Simulation summary

r2SCAN meta-GGA run on intermetallic RuRhPtAl3 (Amm2), -3% biaxial strain in the (001) plane finished: mean atomic volume = 13.0 Å3/atom
DFT (PBEsol) run on Au2MgMnN2Ni4 (I4/mmm), -3% biaxial strain in the (100) plane, other dimensions held (remark: not the ground state) finished: wavenumber of the lowest-lying optical phonon at the Brillouin zone centre (negative if imaginary) = 54.22 1/cm
DFT (PBEsol) run on intermetallic CaNiLiGa (R3m), on the lattice of SrNiLiGa (remark: doubtful) finished: average electron speed at the Fermi level = 4.300 10⁵ m/s
DFT (PBEsol) run on ordered Mg0.5Zn0.5S0.25Se0.75 (P3m1), +2% uniaxial strain along [11-20] finished: static dielectric constant ε0 = 8.9
SevenNet-0 (machine-learned potential) run on intermetallic VAl (P2_1/m) finished: heat of formation = -0.20 eV atom⁻¹
r2SCAN meta-GGA run on InGa3PSb3 (Amm2) (remark: without LO-TO splitting) finished: top zone-centre optical mode = 287 1/cm
r²SCAN+D4 run on K2CaBr4 (C2/m) (remark: doubtful) finished: directional harmonic mean hole mass ⟨1/mh*⟩⁻¹ = 1.439 m_0
DFT (PBEsol) run on zinc aluminum selenide (ZnAl2Se4) (P-42m) finished: mean high-frequency relative permittivity = 6.659, zero-frequency electronic refractive index (directional average) = 2.580, refractive index difference ne − no = 0.004
r2SCAN meta-GGA run on Au2In2Te3Se (P1) finished: electron effective mass = 0.40 m_0
DFT (PBEsol) run on ordered Mg0.8Zn0.2Te (R3m) finished: electron effective mass = 0.15 m_0
DFT (PBEsol) run on intermetallic ZrGaAl2 (I4/mmm) finished: resistivity ρ at 300 K = 11.7 μΩ·cm
rVV10 run on InTeI (P-1) finished: cell length a = 4.481 Å, lattice parameter b = 7.467 Å, c-axis length = 8.110 Å, theoretical density = 5.192 g/cm³, mean nearest-neighbor separation = 2.808 Å, average nearest-neighbor distance around In (CN = 4) = 2.868 Å [expt.: InTeI (monoclinic, P21/c): density 5.07 g/cm³ (experimental density, not X-ray)]